DFT results

Within scalar-relativistic ωB97M-V, a two-atom system of uncharged Ru and Ir in free space (lowest electronic state found, head-on collision, by centre-of-mass energy) (remark: not checked against measurements; lacks spin-orbit coupling, which matters here) is found to have a r$_{min}$ at 1 eV of 1.763 Å, a r$_{min}$ at 3 eV of 1.692 Å, a r$_{min}$ at 10 eV of 1.557 Å, a r$_{min}$ at 30 eV of 1.388 Å and a r$_{min}$ at 100 eV of 1.170 Å.

a two-atom system of uncharged Cu and Sb in free space (lowest electronic state found, head-on collision, by centre-of-mass energy) was studied in scalar-relativistic ωB97M-V (remark: not checked against measurements), where its r$_{min}$ at 1 eV equals 1.862 Å, its r$_{min}$ at 3 eV equals 1.763 Å, its r$_{min}$ at 10 eV equals 1.579 Å, its r$_{min}$ at 30 eV equals 1.360 Å, its r$_{min}$ at 100 eV equals 1.102 Å and its r$_{min}$ at 300 eV equals 0.872 Å.

Within scalar-relativistic ωB97M-V, an isolated pair of neutral Al and Kr atoms (lowest electronic state found, head-on collision, by centre-of-mass energy) (remark: not checked against measurements) is found to have a r$_{min}$ at 1 eV of 2.351 Å, a r$_{min}$ at 3 eV of 2.000 Å, a r$_{min}$ at 10 eV of 1.640 Å, a r$_{min}$ at 30 eV of 1.334 Å, a r$_{min}$ at 100 eV of 0.995 Å and a r$_{min}$ at 300 eV of 0.722 Å.

Within scalar-relativistic PBE0, an isolated pair of neutral Ti and Mn atoms (lowest electronic state found, head-on collision, by centre-of-mass energy) (remark: not checked against measurements) is found to have a r$_{min}$ at 1 eV of 1.555 Å, a r$_{min}$ at 3 eV of 1.415 Å, a r$_{min}$ at 10 eV of 1.253 Å, a r$_{min}$ at 30 eV of 1.087 Å, a r$_{min}$ at 100 eV of 0.875 Å and a r$_{min}$ at 300 eV of 0.688 Å.